{"compound": "Ga2RuSc3Zn3", "space_group": "P-62m", "method": "PET-MAD-S 1.6 (machine-learned potential)", "volume [Å^3/atom]": 17.1}
{"compound": "MgS4SeZn4", "space_group": "Imm2", "system": "Ga_Mg center, 1 in every 5 substituted", "method": "SevenNet-l3i5 (machine-learned potential)", "substitution energy E_sub [eV]": 1.65}
{"compound": "F3Lu", "space_group": "Pm-3m", "system": "Lu_i^{0} center, supercell size: 32 atoms", "method": "DFT (PBEsol)", "total spin magnetic moment of the cell [Bohr magnetons]": 1}
{"compound": "BiSO3F", "space_group": "P21/m", "system": "(001) surface, 12.9 Å film", "method": "HSEsol+SOC", "EA [eV]": 4.27}
{"compound": "(100) Ca2Pd3Sb2 surface", "space_group": "C2/m", "system": "film thickness 9.9 Å", "method": "MS-PBEl", "remark": "doubtful: it includes the strain energy of another functional's geometry", "surface energy γ [J m⁻²]": 0.70}
{"compound": "Ba2OP2Sr2", "space_group": "I4/mmm", "method": "DFT (PBEsol)", "enthalpy of formation [eV per atom]": -1.61}
{"compound": "Au4LaY", "system": "(101) slab, approximately 10 Å thick", "method": "r2SCAN meta-GGA", "vacuum work function [eV]": 4.30}
{"compound": "K2O8SSe", "space_group": "P1", "method": "HLE17", "remark": "doubtful", "electron band mass [m₀]": 4.87}
{"compound": "CoTi2Se4", "space_group": "C2/m", "system": "(110) surface, 10.0 Å film", "method": "DFT (PBEsol)", "electronic density of states near the Fermi level (within about 0.2 eV) [states/eV per atom]": 0.582, "spin polarisation in the vicinity of the Fermi level [%]": -21.55, "maximum site-projected spin moment [Bohr magnetons]": 0.812}
{"compound": "Y5Sn3", "space_group": "I4/mcm", "system": "(101) surface, 8.1 Å film", "method": "HSE06 hybrid DFT", "remark": "doubtful: it includes the strain energy of another functional's geometry", "surface energy γ [J m⁻²]": 0.98}
{"compound": "Hf3S2Se10Zr3", "space_group": "Cm", "method": "rev-vdW-DF2", "enthalpy of formation [eV per atom]": -1.42}
{"compound": "wurtzite MgTe", "system": "Ge_Te center, 1 in every 18 substituted", "method": "PBE0", "total spin magnetic moment of the cell [Bohr magnetons]": 2, "maximum site-projected spin moment [Bohr magnetons]": 0.557}
{"compound": "infinite-layer CuO2Sr", "system": "Na_Sr center, 1 in every 8 substituted", "method": "SevenNet-l3i5 (machine-learned potential)", "substitution energy E_sub [eV]": 3.55}
{"compound": "(100) Pd3Sn surface", "space_group": "I4/mmm", "system": "film thickness 4.1 Å", "method": "SOGGA", "electronic density of states near the Fermi level (within about 0.2 eV) [states/eV per atom]": 0.581}
{"compound": "GaRhSe3", "system": "V_Rh^{0} center in a sheet, supercell size: 20 atoms", "method": "r2SCAN meta-GGA", "remark": "doubtful: the cell, or its vacuum, may be too small for this result", "mean outward relaxation of the nearest neighbours around the defect [angstrom]": 0.144, "largest displacement of a host atom [angstrom]": 0.707}
{"compound": "(100) Nb7Ru surface", "space_group": "I4/mmm", "system": "film thickness 4.6 Å", "method": "r2SCAN meta-GGA", "electronic density of states near the Fermi level (within about 0.2 eV) [states/eV per atom]": 1.286}
{"compound": "(010) C4HfW3 surface", "space_group": "C2/m", "system": "film thickness 4.7 Å", "method": "HSEsol+SOC", "vacuum work function [eV]": 4.53}
{"compound": "Cu2Ge3O8", "space_group": "C2/m", "system": "(100) surface, 9.6 Å film", "method": "HSE06 hybrid DFT", "remark": "not the ground state", "magnetic moment per atom [μB/atom]": 0.15}
{"compound": "Bi2Sb2Se3Te3", "space_group": "P2/m", "system": "freestanding sheet, thickness of 2 layers", "method": "HSE06+D3", "EA [eV]": 4.78}
{"compound": "Ti2CoPd", "space_group": "P4/mmm", "system": "Ta substituting for Ti, 1 in 16", "method": "DFT (PBEsol)", "electronic density of states near the Fermi level (within about 0.4 eV) [states/eV per atom]": 1.127, "spin polarisation in the vicinity of the Fermi level [%]": 3.74, "maximum site-projected spin moment [Bohr magnetons]": 0.226}
{"compound": "BeS2Se2Zn3", "space_group": "Cmm2", "system": "V_Se^{0} center, supercell size: 32 atoms, reference: pure elements", "method": "DFT (PBEsol)", "E_f [eV]": 3.19}
{"compound": "B2La", "space_group": "P6/mmm", "method": "DFT (PBEsol)", "elastic stiffness constant C33 [GPa]": 280.5, "elastic stiffness constant C44 [GPa]": 124.8, "polycrystalline Poisson's ratio ν (Hill average)": 0.250, "longitudinal wave speed c_L in a polycrystal [km s⁻¹]": 5.970, "transverse sound velocity v_t of the polycrystalline aggregate [km s⁻¹]": 3.447, "Debye characteristic temperature from elastic data [K]": 480.6}
{"compound": "Ba2CaPbSe4", "space_group": "P2/m", "method": "MACE-MPA-0 (machine-learned potential)", "enthalpy of formation [eV per atom]": -1.65}
{"compound": "MgO8Ti4", "space_group": "F-43m", "method": "HSE06 hybrid DFT", "electronic density of states near the Fermi level (within about 0.4 eV) [states/eV per atom]": 0.280}
{"compound": "beta-Pt2Si", "system": "Ni_Pt center (11-fold site), 8.33% Ni doping", "method": "r2SCAN meta-GGA", "electronic density of states near the Fermi level (within about 0.4 eV) [states/eV per atom]": 0.201}
{"compound": "Hf3In3Pd2", "space_group": "P-62m", "method": "DFT (PBEsol)", "electronic density of states near the Fermi level (within about 0.2 eV) [states/eV per atom]": 0.674}
{"compound": "Bi2O2Te", "space_group": "I4/mmm", "method": "HSEsol", "computed bandgap [eV]": 0.24}
{"compound": "Nb2O11W2", "space_group": "R-3m", "method": "PET-OMat-S+D3(BJ) (machine-learned potential)", "Voigt–Reuss–Hill shear modulus [GPa]": 18.40, "Young's modulus E in the Hill approximation [GPa]": 48.57, "elastic stiffness constant C11 [GPa]": 129.1, "elastic stiffness constant C12 [GPa]": 64.42, "elastic stiffness constant C13 [GPa]": 24.92, "elastic stiffness constant C33 [GPa]": 33.10}
{"compound": "GeHfZr", "space_group": "P-62m", "method": "DFT (PBEsol)", "electronic density of states near the Fermi level (within about 0.4 eV) [states/eV per atom]": 0.657}
{"compound": "MnRh5Se8", "space_group": "I-4m2", "system": "V_Rh^{0} center (6-fold site), supercell size: 28 atoms, reference: pure elements", "method": "DFT (PBEsol)", "E_f [eV]": 1.58}
{"compound": "Bi4SSe", "space_group": "P-3m1", "system": "Te_Se center, 1 in every 6 substituted", "method": "DFT (PBEsol)", "electronic density of states near the Fermi level (within about 0.4 eV) [states/eV per atom]": 0.460}
{"compound": "FeLa2O6Pd", "space_group": "R-3", "method": "r2SCAN meta-GGA", "remark": "not the ground state", "electronic density of states near the Fermi level (within about 0.4 eV) [states/eV per atom]": 0.182, "spin polarisation in the vicinity of the Fermi level [%]": -96.71, "maximum site-projected spin moment [Bohr magnetons]": 3.715}